{"compound": "Sc4FeGa12", "space_group": "#229", "method": "r²SCAN", "bulk modulus [GPa]": 92}
{"compound": "full-Heusler Fe2TaAl", "method": "r²SCAN", "bulk modulus [GPa]": 239}
{"compound": "CeCuAsH", "space_group": "P4/nmm", "method": "r²SCAN", "remark": "the magnetic order is undecided", "largest atomic moment [μB]": 0.92, "magnetisation [T]": 0.18, "size of the spin polarisation at Fermi level [%]": 56}
{"compound": "Ag8Zn4Sc3NbF28", "space_group": "#1", "system": "(100) face", "method": "r²SCAN", "surface energy [J/m2]": 0.31}
{"compound": "Sr3(BO3)2", "space_group": "Pnnm", "method": "r²SCAN", "density [g/cm³]": 3.95, "energy above competing phases [meV/atom]": 59, "cohesive energy [eV/atom]": 6.20}
{"compound": "Sr16CrGe15O48", "space_group": "#225", "method": "r2SCANh", "energy of formation [eV/atom]": -2.46}
{"compound": "pyrochlore In2Ir2O7", "method": "r2SCAN+rVV10", "energy of formation [eV/atom]": -1.37}
{"compound": "YAg2", "space_group": "#139", "method": "RPA on RPBE's orbitals, for r2SCAN's lowest face", "surface energy by the RPA [J/m²]": 1.25}
{"compound": "SrAu2SiSe4", "space_group": "#23", "method": "r2SCAN+rVV10", "calculated band gap [eV]": 0.93}
{"compound": "HfZr3O", "space_group": "#221", "method": "r2SCAN+rVV10", "bulk modulus [GPa]": 138}
{"compound": "Zn3Te2Se", "space_group": "Cc", "system": "(010) surface", "method": "r2SCAN+rVV10", "surface energy [J/m2]": 0.46}
{"compound": "ordered Ge0.125Si0.875O2", "space_group": "#152", "system": "Ag_i center", "method": "r2SCAN, against HSE06's band edges", "defect's donor level, below the conduction-band bottom [eV]": 2.21, "defect's acceptor level, above the valence-band top [eV]": 5.09, "defect's deepest level, from the nearer band edge [eV]": 2.21}
{"compound": "La4SiO2", "space_group": "#63", "method": "r2SCAN+rVV10", "shear modulus [GPa]": 43, "Young's modulus [GPa]": 110}
{"compound": "Ag6SiO4(SO4)", "space_group": "#141", "system": "(101) face", "method": "r²SCAN", "surface energy [J/m2]": 0.49}
{"compound": "CeRh6Ge4", "space_group": "#187", "method": "r²SCAN", "net moment [μB/atom]": 0.00}
{"compound": "Ba2SrTeO6", "space_group": "#225", "system": "(210) face", "method": "r²SCAN", "surface energy [J/m2]": 1.13}
{"compound": "La2Zn2O5", "space_group": "#15", "method": "HSE06", "calculated band gap [eV]": 4.09}
{"compound": "Zr3PbC", "space_group": "#221", "method": "r²SCAN", "volume [Å³/atom]": 19.3}
{"compound": "Sr8Hf7WN16", "space_group": "#12", "method": "r2SCANh", "net moment [μB/atom]": 0.03}
{"compound": "CaZn2P2", "space_group": "#164", "method": "r²SCAN", "energy of formation [eV/atom]": -0.85}
{"compound": "TbAlSn2O7", "space_group": "P21/c", "method": "HSE06", "remark": "4f levels left out", "calculated least direct gap [eV]": 4.01}
{"compound": "CaTi2O4", "space_group": "#63", "method": "r²SCAN", "calculated band gap [eV]": 0.00}
{"compound": "Rb2AgVSe4", "space_group": "Fddd", "system": "start: r²SCAN", "method": "G0W0@r2SCAN", "least direct gap by G0W0 from r2SCAN [eV]": 2.42, "excess of the least direct gap over the band gap by G0W0 from r2SCAN [eV]": 0.12}
{"compound": "Cu4SnP10", "space_group": "R3m", "system": "(0001) surface", "method": "r2SCAN+rVV10", "surface energy [J/m2]": 0.91}
{"compound": "T2-MgAl2C2", "space_group": "#164", "method": "HSEsol", "calculated band gap [eV]": 2.47}
{"compound": "ZrTiN2", "space_group": "R-3m", "system": "interstitial Zn", "method": "r²SCAN", "binding energy of one added Zn atom [eV]": -7.24, "voltage for one added Zn atom [V]": -3.62, "volume that one added Zn atom takes up [Å³]": 19.7, "change of the cell's net moment with one Zn atom added [μB]": 0.00}
{"compound": "Cd4ZnO5", "space_group": "R3m", "method": "r2SCAN+rVV10", "shear modulus [GPa]": 15, "Young's modulus [GPa]": 42}
{"compound": "TiGeO4", "space_group": "#65", "system": "V_Ti⁰ center, under titanium-rich conditions", "method": "r²SCAN", "defect formation energy [eV]": 14.73}
{"compound": "Ba8Sr7Bi8CdIn8O48", "space_group": "#1", "method": "HSE06", "net moment [μB/atom]": 0.00}
{"compound": "Ag2HgSnSe3S", "space_group": "#8", "method": "a search for surface states (r2SCAN+rVV10)", "remark": "a learned potential puts a cut that couldn't be used 0.07 J/m² lower; a narrow gap among heavy atoms, without spin-orbit coupling", "calculated reach of empty surface states into the gap [eV]": 0.00, "calculated reach of filled surface states into the gap [eV]": 0.09, "calculated part of the gap that surface states fill [eV]": 0.09}
{"compound": "W32Mo32Ni", "space_group": "#8", "system": "spin-paired calculation", "method": "r²SCAN", "energy of formation [eV/atom]": 0.10}
{"compound": "ordered Sb2Se2.25S0.75", "space_group": "#2", "method": "G0W0 with spin-orbit coupling", "calculated band gap [eV]": 1.47}